Computed values

DFT (r2SCAN) predicts that the (100) surface plane of indium aluminum phosphide In3AlP4 in P-43m (half a plane of In termination above 2 P) has an outward shift δz of outer In atoms with respect to mid-slab of -1.11 Å.
DFT (r2SCAN) predicts that Be2Si2As3P (110) in C2 (half a plane of As termination above Be, from the bulk band edges) has an EA of 3.7 eV.